PBEsol on HSE06 geometries gives a substitutional copper impurity at the aluminum site in alpha-Al₂O₃ (charge -1, spin 1/2, about C1 symmetry, nucleus: O with 4 Al at 1.84 to 2.01 Å, 4.18 Å from the atom with the most spin) an isotropic part of the ¹⁷O hyperfine tensor of -3.39 MHz, a uniaxial hyperfine constant b of the oxygen-17 nucleus (A∥ = a + 2b) of -1.28 MHz, an electric quadrupole interaction constant eQV_zz/h of O-17 of 2.18 MHz and a Voronoi spin population of the atom of 0.007 electrons.